Calculated properties

| formula | space group | system | theory | defect formation energy of the -4 charge state for E_F at the valence band edge [eV] |
|---|---|---|---|---|
| Ti2Ru3As2 | R3m, rhombohedral | Va(Ti), 3a site (0, 0, 0.49), most favorable growth conditions for the defect | r2SCAN with HSE06 band edges | 2.61 |